Relaxed structures from a DFT study of the reaction O-GaMe2* + OH → O-GaMe(OH)* + Me (ligand's substitution by a radical; following O-H* + GaMe3 → O-GaMe2* + CH4; the grafted Ga is bonded to one O and one OH of the surface) on hydroxylated β-Ga2O3(010), with 5.8 terminal OH and 5.8 bridging OH per nm²

They can include metastable forms and reference structures, such as a clean host or a free molecule. Learned potentials proposed many of the starting structures, and made any amorphous part.

A slab (C2Ga49H38O89, net moment 1 μB), relaxed in r2SCAN+rVV10 with the first 64 atoms held:
178
Lattice="11.595 0 0 -2.9132 11.8541 0 0 0 27.5" pbc="T T F"
H 0.086 2.013 6
H 5.876 2.017 6.003
H 3.481 5.823 6.08
H 9.279 5.826 6.08
H 0.776 6.104 6.14
H 6.575 6.106 6.142
H 3.143 9.469 6.338
H 8.938 9.467 6.337
O 2.661 6.245 6.366
O 8.458 6.245 6.366
O -0.102 5.953 6.536
O 5.697 5.956 6.538
O 2.764 10.25 6.752
O 8.56 10.249 6.75
O -0.211 1.915 6.909
O 5.583 1.913 6.912
H -0.789 7.461 7.334
H 5.008 7.463 7.335
H 4.661 0.448 7.402
H 10.461 0.448 7.402
H -1.98 11.414 7.382
H 3.818 11.414 7.382
H 4.384 3.201 7.571
H 10.173 3.206 7.567
Ga 0.117 4.928 8.009
Ga 5.914 4.929 8.009
Ga 2.827 6.977 7.999
Ga 8.624 6.977 8
O 1.466 0.061 8.066
O 7.262 0.062 8.067
O -1.32 7.886 8.054
O 4.476 7.888 8.054
O 1.3 11.826 8.138
O 7.098 11.827 8.137
O 1.547 3.789 8.156
O 7.344 3.789 8.156
O 4.306 3.982 8.152
O 10.102 3.982 8.155
O 1.374 8.075 8.206
O 7.172 8.075 8.206
Ga 1.709 9.922 8.244
Ga 7.506 9.922 8.244
Ga 1.116 1.959 8.26
Ga 6.912 1.959 8.261
Ga 2.921 4.041 9.534
Ga 8.717 4.042 9.535
Ga 4.236 1.048 9.644
Ga 10.034 1.049 9.644
O 2.686 2.036 9.598
O 8.483 2.036 9.598
O 0.06 5.902 9.586
O 5.857 5.903 9.587
O 2.857 5.961 9.554
O 8.654 5.961 9.554
Ga -0.03 7.827 9.558
Ga 5.768 7.827 9.558
O 0.17 9.834 9.603
O 5.967 9.835 9.604
Ga -1.381 10.825 9.586
Ga 4.416 10.825 9.586
O 2.834 9.941 9.747
O 8.632 9.941 9.747
O 0.026 1.931 9.768
O 5.823 1.93 9.769
O 4.145 3.977 11.048
O -1.291 7.874 11.045
O 4.506 7.887 11.04
O 1.536 3.849 11.129
O 7.341 3.85 11.137
O 9.941 3.986 11.069
Ga -0.04 4.845 11.077
Ga 5.76 4.831 11.064
Ga 2.905 7.003 11.071
Ga 8.695 6.992 11.082
O 1.333 8.009 11.141
O 7.129 8.012 11.135
O 4.276 0.044 11.187
O 10.075 0.047 11.184
Ga 1.329 1.872 11.212
Ga 7.127 1.877 11.225
Ga 1.557 9.99 11.215
Ga 7.346 9.99 11.204
O -1.403 11.816 11.151
O 4.399 11.819 11.153
O 2.774 2.048 12.64
Ga 2.969 4.044 12.562
Ga 8.785 4.051 12.605
O 0.029 5.884 12.598
O 5.838 5.9 12.56
O 2.807 5.96 12.584
O 8.619 5.976 12.617
Ga -0.114 7.807 12.56
Ga 5.683 7.815 12.559
O 0.11 9.795 12.647
O 5.888 9.808 12.644
Ga 4.356 1.056 12.733
Ga 10.144 1.069 12.72
O 0.16 1.941 12.743
O 5.972 1.908 12.749
O 8.571 2.059 12.662
O 2.723 9.941 12.747
O 8.509 9.939 12.729
Ga -1.467 10.792 12.689
Ga 4.325 10.827 12.711
O 4.269 3.997 13.994
O 4.402 7.811 14.021
O -1.384 7.898 14.027
O 7.395 3.894 14.15
O 10.015 4.003 14.107
Ga 0.032 4.829 14.106
Ga 5.847 4.885 14.076
Ga 2.81 6.929 14.141
O 7.058 7.977 14.144
O 10.084 0.041 14.246
Ga 1.432 1.89 14.212
O 1.629 3.899 14.154
Ga 8.625 6.995 14.157
O 1.28 7.959 14.163
Ga 1.468 9.958 14.236
Ga 7.238 9.967 14.205
O -1.412 11.811 14.229
O 4.284 0.023 14.258
Ga 7.221 1.897 14.269
O 4.374 11.832 14.271
Ga 3.207 3.973 15.539
Ga -0.239 7.825 15.497
Ga 5.516 7.847 15.518
O 2.78 2.124 15.591
O 8.627 2.16 15.644
Ga 8.795 4.056 15.623
O 5.92 5.949 15.59
O 0.184 5.961 15.575
O 0.059 9.68 15.626
O 5.848 9.699 15.583
O 0.111 1.987 15.718
O 5.838 1.968 15.673
O 2.895 5.877 15.679
O 8.779 6.024 15.681
O 8.544 9.899 15.722
Ga 4.228 1.03 15.82
Ga 10.066 1.063 15.792
O 2.755 9.903 15.763
Ga -1.391 10.788 15.768
Ga 4.41 10.81 15.815
H 5.714 2.781 16.207
H -0.231 5.468 16.321
H 6.482 5.496 16.277
H 3.449 6.394 16.341
H 8.009 10.356 16.415
H 0.681 1.7 16.453
H 2.212 10.335 16.469
H 7.694 8.237 16.948
O 4.334 3.81 16.998
O 10.224 4.487 17.032
O 4.429 7.53 17.005
O 7.53 4.494 17.097
O -1.106 7.546 17.184
O 10.265 0.02 17.273
H 4.619 4.662 17.34
H 3.957 8.312 17.31
O -1.372 11.701 17.338
O 1.496 11.819 17.272
Ga 9.097 6.084 17.538
O 4.598 11.532 17.455
H 6.463 11.717 17.647
H 6.716 0.148 17.73
H 7.28 3.782 17.695
H 10.415 3.842 17.719
H -2.266 11.725 17.714
H 0.632 11.714 17.7
H -1.096 8.297 17.786
C 7.458 7.804 17.913
H 6.587 7.174 18.037
H 7.787 8.364 18.778
C 9.095 5.972 19.515
H 9.759 5.148 19.786
H 8.093 5.768 19.886
H 9.469 6.891 19.962

A slab (C2Ga49H38O89, net moment 1 μB), relaxed in r2SCAN+rVV10 with the first 64 atoms held:
178
Lattice="11.595 0 0 -2.9132 11.8541 0 0 0 27.5" pbc="T T F"
H 0.086 2.013 6
H 5.876 2.017 6.003
H 3.481 5.823 6.08
H 9.279 5.826 6.08
H 0.776 6.104 6.14
H 6.575 6.106 6.142
H 3.143 9.469 6.338
H 8.938 9.467 6.337
O 2.661 6.245 6.366
O 8.458 6.245 6.366
O -0.102 5.953 6.536
O 5.697 5.956 6.538
O 2.764 10.25 6.752
O 8.56 10.249 6.75
O -0.211 1.915 6.909
O 5.583 1.913 6.912
H -0.789 7.461 7.334
H 5.008 7.463 7.335
H 4.661 0.448 7.402
H 10.461 0.448 7.402
H -1.98 11.414 7.382
H 3.818 11.414 7.382
H 4.384 3.201 7.571
H 10.173 3.206 7.567
Ga 0.117 4.928 8.009
Ga 5.914 4.929 8.009
Ga 2.827 6.977 7.999
Ga 8.624 6.977 8
O 1.466 0.061 8.066
O 7.262 0.062 8.067
O -1.32 7.886 8.054
O 4.476 7.888 8.054
O 1.3 11.826 8.138
O 7.098 11.827 8.137
O 1.547 3.789 8.156
O 7.344 3.789 8.156
O 4.306 3.982 8.152
O 10.102 3.982 8.155
O 1.374 8.075 8.206
O 7.172 8.075 8.206
Ga 1.709 9.922 8.244
Ga 7.506 9.922 8.244
Ga 1.116 1.959 8.26
Ga 6.912 1.959 8.261
Ga 2.921 4.041 9.534
Ga 8.717 4.042 9.535
Ga 4.236 1.048 9.644
Ga 10.034 1.049 9.644
O 2.686 2.036 9.598
O 8.483 2.036 9.598
O 0.06 5.902 9.586
O 5.857 5.903 9.587
O 2.857 5.961 9.554
O 8.654 5.961 9.554
Ga -0.03 7.827 9.558
Ga 5.768 7.827 9.558
O 0.17 9.834 9.603
O 5.967 9.835 9.604
Ga -1.381 10.825 9.586
Ga 4.416 10.825 9.586
O 2.834 9.941 9.747
O 8.632 9.941 9.747
O 0.026 1.931 9.768
O 5.823 1.93 9.769
O 4.144 3.977 11.048
O -1.291 7.874 11.044
O 4.507 7.887 11.041
O 1.536 3.848 11.129
O 7.341 3.85 11.137
O 9.94 3.986 11.069
Ga -0.04 4.845 11.077
Ga 5.76 4.831 11.065
Ga 2.905 7.003 11.071
Ga 8.695 6.992 11.083
O 1.333 8.009 11.14
O 7.129 8.012 11.135
O 4.276 0.044 11.187
O 10.075 0.047 11.184
Ga 1.328 1.871 11.212
Ga 7.127 1.877 11.225
Ga 1.557 9.99 11.215
Ga 7.346 9.99 11.204
O -1.404 11.816 11.151
O 4.399 11.82 11.153
O 2.774 2.048 12.64
Ga 2.969 4.044 12.562
Ga 8.784 4.051 12.605
O 0.029 5.884 12.598
O 5.838 5.9 12.56
O 2.806 5.96 12.585
O 8.62 5.976 12.616
Ga -0.114 7.807 12.56
Ga 5.684 7.815 12.561
O 0.11 9.795 12.647
O 5.888 9.808 12.644
Ga 4.356 1.056 12.733
Ga 10.144 1.069 12.72
O 0.16 1.94 12.743
O 5.972 1.908 12.749
O 8.571 2.059 12.661
O 2.723 9.941 12.747
O 8.509 9.938 12.729
Ga -1.467 10.792 12.689
Ga 4.325 10.827 12.711
O 4.268 3.996 13.994
O 4.402 7.811 14.021
O -1.384 7.899 14.027
O 7.394 3.894 14.149
O 10.015 4.003 14.108
Ga 0.032 4.829 14.106
Ga 5.847 4.885 14.076
Ga 2.809 6.928 14.141
O 7.057 7.977 14.143
O 10.084 0.041 14.246
Ga 1.432 1.89 14.212
O 1.628 3.898 14.154
Ga 8.625 6.996 14.157
O 1.28 7.959 14.163
Ga 1.468 9.959 14.236
Ga 7.237 9.967 14.205
O -1.412 11.81 14.229
O 4.283 0.023 14.258
Ga 7.221 1.897 14.269
O 4.374 11.832 14.271
Ga 3.207 3.972 15.538
Ga -0.239 7.825 15.497
Ga 5.516 7.847 15.518
O 2.78 2.123 15.591
O 8.627 2.16 15.643
Ga 8.795 4.056 15.624
O 5.918 5.948 15.59
O 0.184 5.961 15.574
O 0.06 9.68 15.625
O 5.847 9.699 15.582
O 0.111 1.987 15.717
O 5.838 1.968 15.672
O 2.895 5.876 15.679
O 8.779 6.025 15.681
O 8.543 9.898 15.721
Ga 4.227 1.029 15.82
Ga 10.065 1.062 15.793
O 2.755 9.904 15.764
Ga -1.392 10.787 15.768
Ga 4.411 10.811 15.816
H 5.713 2.781 16.206
H -0.231 5.468 16.321
H 6.482 5.497 16.277
H 3.449 6.394 16.341
H 8.009 10.354 16.416
H 0.681 1.701 16.453
H 2.213 10.336 16.469
H 7.687 8.228 16.941
O 4.334 3.808 16.997
O 10.223 4.488 17.031
O 4.424 7.53 17.002
O 7.528 4.492 17.095
O -1.103 7.547 17.184
O 10.266 0.019 17.273
H 4.622 4.66 17.337
H 3.95 8.311 17.306
O -1.372 11.7 17.338
O 1.496 11.819 17.273
Ga 9.099 6.088 17.538
O 4.6 11.535 17.454
H 6.465 11.717 17.647
H 6.718 0.153 17.729
H 7.277 3.779 17.691
H 10.412 3.844 17.72
H -2.266 11.725 17.714
H 0.632 11.715 17.701
H -1.093 8.295 17.788
C 7.453 7.802 17.91
H 6.585 7.169 18.039
H 7.777 8.373 18.77
C 9.102 5.973 19.514
H 9.803 5.182 19.789
H 8.109 5.723 19.881
H 9.429 6.908 19.964

A slab (C2Ga49H38O89, net moment 1 μB), relaxed in r2SCAN+rVV10 with the first 64 atoms held:
178
Lattice="11.595 0 0 -2.9132 11.8541 0 0 0 27.5" pbc="T T F"
H 0.086 2.013 6
H 5.876 2.017 6.003
H 3.481 5.823 6.08
H 9.279 5.826 6.08
H 0.776 6.104 6.14
H 6.575 6.106 6.142
H 3.143 9.469 6.338
H 8.938 9.467 6.337
O 2.661 6.245 6.366
O 8.458 6.245 6.366
O -0.102 5.953 6.536
O 5.697 5.956 6.538
O 2.764 10.25 6.752
O 8.56 10.249 6.75
O -0.211 1.915 6.909
O 5.583 1.913 6.912
H -0.789 7.461 7.334
H 5.008 7.463 7.335
H 4.661 0.448 7.402
H 10.461 0.448 7.402
H -1.98 11.414 7.382
H 3.818 11.414 7.382
H 4.384 3.201 7.571
H 10.173 3.206 7.567
Ga 0.117 4.928 8.009
Ga 5.914 4.929 8.009
Ga 2.827 6.977 7.999
Ga 8.624 6.977 8
O 1.466 0.061 8.066
O 7.262 0.062 8.067
O -1.32 7.886 8.054
O 4.476 7.888 8.054
O 1.3 11.826 8.138
O 7.098 11.827 8.137
O 1.547 3.789 8.156
O 7.344 3.789 8.156
O 4.306 3.982 8.152
O 10.102 3.982 8.155
O 1.374 8.075 8.206
O 7.172 8.075 8.206
Ga 1.709 9.922 8.244
Ga 7.506 9.922 8.244
Ga 1.116 1.959 8.26
Ga 6.912 1.959 8.261
Ga 2.921 4.041 9.534
Ga 8.717 4.042 9.535
Ga 4.236 1.048 9.644
Ga 10.034 1.049 9.644
O 2.686 2.036 9.598
O 8.483 2.036 9.598
O 0.06 5.902 9.586
O 5.857 5.903 9.587
O 2.857 5.961 9.554
O 8.654 5.961 9.554
Ga -0.03 7.827 9.558
Ga 5.768 7.827 9.558
O 0.17 9.834 9.603
O 5.967 9.835 9.604
Ga -1.381 10.825 9.586
Ga 4.416 10.825 9.586
O 2.834 9.941 9.747
O 8.632 9.941 9.747
O 0.026 1.931 9.768
O 5.823 1.93 9.769
O -1.29 7.875 11.045
O 4.506 7.886 11.04
O 1.537 3.849 11.13
O 7.342 3.851 11.136
O 4.144 3.978 11.052
O 9.942 3.986 11.069
Ga -0.039 4.845 11.078
Ga 5.761 4.831 11.065
Ga 2.905 6.999 11.076
Ga 8.695 6.994 11.081
O 1.334 8.007 11.143
O 7.128 8.011 11.134
O 4.275 0.042 11.184
O 10.075 0.047 11.183
Ga 1.329 1.873 11.211
Ga 7.128 1.878 11.222
Ga 1.557 9.987 11.215
Ga 7.345 9.989 11.203
O -1.402 11.817 11.15
O 4.398 11.82 11.152
O 2.775 2.05 12.642
Ga 2.971 4.044 12.569
Ga 8.787 4.054 12.604
O 0.03 5.885 12.599
O 5.834 5.9 12.561
O 2.809 5.959 12.594
O 8.62 5.978 12.616
Ga -0.115 7.807 12.562
Ga 5.681 7.816 12.561
O 0.11 9.794 12.648
O 5.888 9.809 12.64
Ga 4.356 1.058 12.725
Ga 10.144 1.067 12.719
O 0.159 1.94 12.74
O 5.972 1.91 12.745
O 8.572 2.059 12.659
O 2.72 9.942 12.748
O 8.508 9.938 12.727
Ga -1.468 10.791 12.687
Ga 4.324 10.825 12.709
O 4.276 3.989 14.012
O 4.396 7.822 14.017
O -1.385 7.902 14.028
O 7.396 3.894 14.146
O 10.018 3.998 14.105
Ga 0.031 4.832 14.109
Ga 5.852 4.891 14.079
O 7.054 7.979 14.141
O 4.281 0.023 14.25
O 10.084 0.041 14.245
Ga 1.422 1.891 14.211
O 1.627 3.898 14.154
Ga 2.812 6.929 14.154
Ga 8.621 6.999 14.155
O 1.28 7.96 14.172
Ga 1.465 9.956 14.236
Ga 7.235 9.966 14.202
O -1.414 11.81 14.227
Ga 7.228 1.898 14.259
O 4.373 11.834 14.265
Ga 3.204 3.972 15.542
Ga -0.247 7.826 15.502
Ga 5.503 7.853 15.523
O 2.764 2.119 15.597
O 8.624 2.16 15.64
Ga 8.792 4.057 15.621
O 0.183 5.961 15.579
O 5.909 5.96 15.582
O 0.059 9.685 15.632
O 5.848 9.707 15.577
O 0.107 1.982 15.721
O 5.845 1.965 15.663
O 2.899 5.865 15.684
O 8.788 6.022 15.671
O 8.543 9.893 15.722
Ga 4.227 1.037 15.797
Ga 10.061 1.062 15.792
O 2.751 9.921 15.765
Ga -1.398 10.788 15.765
Ga 4.414 10.819 15.812
H 5.744 2.772 16.206
H -0.24 5.471 16.323
H 6.373 5.487 16.322
H 0.677 1.664 16.444
H 3.466 6.348 16.357
H 8.004 10.341 16.417
H 2.212 10.345 16.473
H 7.655 8.188 16.924
O 4.349 3.875 17.007
O 10.219 4.483 17.032
O 4.406 7.572 16.997
O 7.533 4.505 17.096
O -1.126 7.548 17.179
O 4.393 0.025 17.291
O 10.26 0.023 17.276
H 3.911 8.356 17.256
O -1.39 11.725 17.325
Ga 9.067 6.072 17.534
O 4.593 11.542 17.452
H 6.459 11.719 17.649
H 6.711 0.162 17.721
H 3.963 3.384 17.739
H 7.285 3.814 17.718
H 10.404 3.834 17.716
H -2.281 11.722 17.708
H 0.603 11.739 17.679
H -1.098 8.286 17.795
C 7.411 7.775 17.896
H 6.552 7.13 18.026
H 7.721 8.364 18.749
C 9.098 5.984 19.512
H 9.845 5.235 19.782
H 8.123 5.682 19.889
H 9.379 6.937 19.955

A slab (CGa49H35O89), relaxed in r2SCAN+rVV10 with the first 64 atoms held:
174
Lattice="11.595 0 0 -2.9132 11.8541 0 0 0 27.5" pbc="T T F"
H 0.086 2.013 6
H 5.876 2.017 6.003
H 3.481 5.823 6.08
H 9.279 5.826 6.08
H 0.776 6.104 6.14
H 6.575 6.106 6.142
H 3.143 9.469 6.338
H 8.938 9.467 6.337
O 2.661 6.245 6.366
O 8.458 6.245 6.366
O -0.102 5.953 6.536
O 5.697 5.956 6.538
O 2.764 10.25 6.752
O 8.56 10.249 6.75
O -0.211 1.915 6.909
O 5.583 1.913 6.912
H -0.789 7.461 7.334
H 5.008 7.463 7.335
H 4.661 0.448 7.402
H 10.461 0.448 7.402
H -1.98 11.414 7.382
H 3.818 11.414 7.382
H 4.384 3.201 7.571
H 10.173 3.206 7.567
Ga 0.117 4.928 8.009
Ga 5.914 4.929 8.009
Ga 2.827 6.977 7.999
Ga 8.624 6.977 8
O 1.466 0.061 8.066
O 7.262 0.062 8.067
O -1.32 7.886 8.054
O 4.476 7.888 8.054
O 1.3 11.826 8.138
O 7.098 11.827 8.137
O 1.547 3.789 8.156
O 7.344 3.789 8.156
O 4.306 3.982 8.152
O 10.102 3.982 8.155
O 1.374 8.075 8.206
O 7.172 8.075 8.206
Ga 1.709 9.922 8.244
Ga 7.506 9.922 8.244
Ga 1.116 1.959 8.26
Ga 6.912 1.959 8.261
Ga 2.921 4.041 9.534
Ga 8.717 4.042 9.535
Ga 4.236 1.048 9.644
Ga 10.034 1.049 9.644
O 2.686 2.036 9.598
O 8.483 2.036 9.598
O 0.06 5.902 9.586
O 5.857 5.903 9.587
O 2.857 5.961 9.554
O 8.654 5.961 9.554
Ga -0.03 7.827 9.558
Ga 5.768 7.827 9.558
O 0.17 9.834 9.603
O 5.967 9.835 9.604
Ga -1.381 10.825 9.586
Ga 4.416 10.825 9.586
O 2.834 9.941 9.747
O 8.632 9.941 9.747
O 0.026 1.931 9.768
O 5.823 1.93 9.769
O 9.955 3.967 11.039
O -1.292 7.888 11.039
O 7.338 3.846 11.119
O 1.542 3.853 11.138
O 4.148 3.986 11.051
Ga -0.037 4.84 11.071
Ga 5.764 4.844 11.074
Ga 2.906 6.999 11.082
Ga 8.691 7.014 11.061
O 4.514 7.872 11.064
O 1.333 8.014 11.141
O 7.126 8.015 11.139
O 4.273 0.043 11.189
O 10.07 0.042 11.179
Ga 1.332 1.872 11.217
Ga 7.123 1.868 11.215
Ga 1.555 9.989 11.214
Ga 7.341 9.984 11.21
O -1.396 11.814 11.158
O 4.388 11.813 11.156
Ga 8.776 4.036 12.541
O 8.568 2.056 12.644
Ga 2.984 4.055 12.567
O 0.048 5.911 12.573
O 5.862 5.892 12.581
O 8.634 5.949 12.562
O 2.818 5.973 12.612
Ga -0.12 7.822 12.555
Ga 5.667 7.811 12.622
O 5.88 9.803 12.639
Ga 4.342 1.062 12.731
Ga 10.146 1.068 12.71
O 0.172 1.915 12.736
O 5.953 1.926 12.73
O 2.77 2.066 12.661
O 0.091 9.797 12.663
O 8.498 9.957 12.748
Ga -1.482 10.815 12.713
Ga 4.316 10.815 12.712
O 2.711 9.926 12.755
O 4.276 4.007 14.015
O 10.1 3.994 13.979
O -1.42 7.845 14.019
O 7.422 3.892 14.127
Ga 0.075 4.911 14.097
Ga 5.867 4.893 14.105
Ga 8.593 6.93 14.106
O 4.467 7.788 14.125
O 7.073 7.952 14.138
O 10.038 0.047 14.231
Ga 7.187 1.902 14.241
O 1.614 3.914 14.178
Ga 2.855 6.967 14.173
O 1.262 7.936 14.181
Ga 1.445 9.953 14.238
Ga 7.2 9.966 14.209
O 4.253 0.028 14.254
Ga 1.399 1.902 14.251
O -1.432 11.829 14.269
O 4.332 11.842 14.254
Ga 3.183 4.002 15.525
Ga 8.992 3.994 15.468
Ga -0.292 7.836 15.491
O 5.801 9.721 15.534
O 0.015 1.956 15.646
O 5.805 1.979 15.637
O 2.76 2.164 15.633
O 8.554 2.178 15.636
O 8.691 5.858 15.619
O 0.021 9.67 15.608
O 2.818 5.875 15.697
O 5.912 5.855 15.681
O 0.052 5.968 15.65
Ga 5.649 7.822 15.728
Ga 4.198 1.039 15.811
Ga 9.982 1.044 15.783
O 2.705 9.911 15.766
O 8.473 10.018 15.777
Ga -1.409 10.805 15.805
Ga 4.367 10.798 15.792
H 5.765 2.737 16.246
H -0.073 2.764 16.186
H -0.426 5.457 16.35
H 5.382 5.358 16.355
H 3.379 6.423 16.364
H 7.963 10.604 16.425
H 2.177 10.371 16.466
H 7.662 8.755 16.711
O 10.324 4.043 16.846
O 4.479 4.005 16.91
O 4.3 7.475 16.998
O 7.216 7.935 17
O -1.417 7.723 17.098
O 4.415 0 17.274
O 10.212 0.006 17.253
Ga 8.536 6.662 17.284
H 3.828 8.254 17.306
O 4.564 11.554 17.416
O -1.229 11.445 17.484
H -1.376 8.526 17.632
H 6.417 11.666 17.625
H 6.667 0.126 17.717
H 10.037 3.818 17.734
H 0.624 11.695 17.666
H 0.899 0.075 17.766
H 4.149 4.089 17.808
H 7.889 4.646 18.685
C 8.37 5.603 18.898
H 9.342 5.415 19.354
H 7.746 6.135 19.615

A slab (CGa49H35O89), relaxed in r2SCAN+rVV10 with the first 64 atoms held:
174
Lattice="11.595 0 0 -2.9132 11.8541 0 0 0 27.5" pbc="T T F"
H 0.086 2.013 6
H 5.876 2.017 6.003
H 3.481 5.823 6.08
H 9.279 5.826 6.08
H 0.776 6.104 6.14
H 6.575 6.106 6.142
H 3.143 9.469 6.338
H 8.938 9.467 6.337
O 2.661 6.245 6.366
O 8.458 6.245 6.366
O -0.102 5.953 6.536
O 5.697 5.956 6.538
O 2.764 10.25 6.752
O 8.56 10.249 6.75
O -0.211 1.915 6.909
O 5.583 1.913 6.912
H -0.789 7.461 7.334
H 5.008 7.463 7.335
H 4.661 0.448 7.402
H 10.461 0.448 7.402
H -1.98 11.414 7.382
H 3.818 11.414 7.382
H 4.384 3.201 7.571
H 10.173 3.206 7.567
Ga 0.117 4.928 8.009
Ga 5.914 4.929 8.009
Ga 2.827 6.977 7.999
Ga 8.624 6.977 8
O 1.466 0.061 8.066
O 7.262 0.062 8.067
O -1.32 7.886 8.054
O 4.476 7.888 8.054
O 1.3 11.826 8.138
O 7.098 11.827 8.137
O 1.547 3.789 8.156
O 7.344 3.789 8.156
O 4.306 3.982 8.152
O 10.102 3.982 8.155
O 1.374 8.075 8.206
O 7.172 8.075 8.206
Ga 1.709 9.922 8.244
Ga 7.506 9.922 8.244
Ga 1.116 1.959 8.26
Ga 6.912 1.959 8.261
Ga 2.921 4.041 9.534
Ga 8.717 4.042 9.535
Ga 4.236 1.048 9.644
Ga 10.034 1.049 9.644
O 2.686 2.036 9.598
O 8.483 2.036 9.598
O 0.06 5.902 9.586
O 5.857 5.903 9.587
O 2.857 5.961 9.554
O 8.654 5.961 9.554
Ga -0.03 7.827 9.558
Ga 5.768 7.827 9.558
O 0.17 9.834 9.603
O 5.967 9.835 9.604
Ga -1.381 10.825 9.586
Ga 4.416 10.825 9.586
O 2.834 9.941 9.747
O 8.632 9.941 9.747
O 0.026 1.931 9.768
O 5.823 1.93 9.769
Ga 8.696 7.019 11.047
O -1.291 7.894 11.034
O 4.5 7.881 11.036
O 1.538 3.845 11.137
O 7.337 3.846 11.141
O 4.15 3.982 11.051
O 9.943 3.971 11.059
Ga -0.043 4.836 11.072
Ga 5.766 4.84 11.076
Ga 2.896 7 11.07
O 1.333 8.017 11.138
O 7.123 8.021 11.135
O 4.273 0.049 11.19
O 10.071 0.05 11.188
Ga 1.328 1.867 11.222
Ga 7.123 1.875 11.228
Ga 1.555 9.997 11.215
Ga 7.34 9.998 11.208
O -1.403 11.812 11.158
O 4.395 11.818 11.156
O 8.613 5.963 12.544
Ga 2.983 4.037 12.564
Ga 8.785 4.043 12.599
O 0.033 5.904 12.574
O 5.845 5.909 12.578
O 2.799 5.952 12.583
Ga -0.115 7.826 12.554
Ga 5.659 7.824 12.559
O 0.097 9.808 12.65
O 5.875 9.805 12.646
Ga 4.355 1.054 12.741
Ga 10.147 1.068 12.732
O 0.175 1.912 12.746
O 2.778 2.057 12.672
O 8.57 2.057 12.667
O 8.497 9.936 12.739
Ga -1.483 10.804 12.71
Ga 4.315 10.834 12.721
O 5.969 1.91 12.757
O 2.709 9.951 12.753
O 4.292 4.032 14.012
O 10.057 4.006 14.048
Ga 8.596 6.998 14.044
O 4.361 7.831 14.008
O -1.421 7.91 13.993
Ga 0.05 4.882 14.092
Ga 5.89 4.906 14.103
Ga 2.776 6.941 14.127
O 1.242 7.956 14.143
O 7.021 7.955 14.149
O 10.05 0.023 14.243
O 1.62 3.906 14.18
O 7.417 3.901 14.183
Ga 1.439 9.944 14.239
Ga 7.222 9.959 14.22
O 4.257 0.016 14.265
Ga 1.405 1.882 14.266
Ga 7.227 1.919 14.277
O -1.425 11.804 14.271
O 4.36 11.842 14.28
Ga 3.194 3.994 15.51
O 8.758 5.962 15.524
Ga -0.339 7.82 15.507
Ga 5.457 7.861 15.517
O 2.793 2.163 15.637
O 0.128 6.001 15.59
O 0.025 9.642 15.638
O 5.816 9.692 15.585
O 0.058 1.905 15.662
O 5.828 1.96 15.668
O 8.606 2.179 15.662
Ga 8.997 4.037 15.661
O 2.844 5.882 15.669
O 5.932 5.969 15.658
O 8.515 9.875 15.732
Ga 4.216 1.021 15.821
Ga 10.018 1.02 15.809
O 2.725 9.894 15.759
Ga -1.421 10.77 15.806
Ga 4.38 10.811 15.817
H -0.077 2.759 16.15
H 5.757 2.75 16.232
H -0.285 5.429 16.3
H 5.41 5.481 16.343
H 3.37 6.409 16.347
H 7.987 10.322 16.44
H 2.19 10.33 16.468
O -0.96 4.032 16.731
O 4.52 4.069 16.882
O 4.35 7.539 16.988
Ga 8.461 6.557 17.221
O -1.38 7.545 17.157
H 3.869 8.321 17.277
O 1.495 11.838 17.289
O 7.3 11.807 17.261
O -1.257 11.446 17.469
O 4.536 11.497 17.471
O 8.301 4.677 17.603
H 0.859 0.07 17.731
H 10.372 3.961 17.654
H -1.405 8.336 17.709
H 0.609 11.676 17.663
H 6.422 11.662 17.658
H 6.633 0.075 17.751
H 4.187 4.016 17.781
H 7.245 8.691 17.907
H 7.479 4.418 18.031
C 7.348 7.689 18.325
H 6.354 7.266 18.46
H 7.832 7.778 19.301
